Simulation summary

We ran PET-OMat-S (machine-learned potential) on Ga4AlP5 (gallium aluminum phosphide) (Imm2, #44) and found that its mean atomic volume is 20.9 Å³ per atom.

When MgCdZnTe2Se (C2) is calculated with DFT (PBEsol), the mean atomic volume is 29.5 Å³ per atom.